ordered Mg₀.₅Zn₀.₅Se (space group No. 115), interstitial gold atom, alloy with ordered site occupancies; G₀W₀@r2SCAN + r2SCAN+rVV10 relaxation energies (remark: a lower state may be missing; spin-orbit coupling matters here, and is left out; less sure for a partly filled d or f shell; the host's gap may be too narrow; not converged with the cell's size; not checked against measurements); (−/+) level relative to the valence band maximum: 2.75 eV
single adatom of Co on Mo(110) with one quarter of its top-layer sites taken by Ru; GGA-PBEsol (remark: the same calculation in r2SCAN+rVV10 missed its lab check on metal adatoms; functionals disagree on its spin; the added element's arrangement is assumed); E_ads (vs. isolated atom, negative = bound): -5.201 eV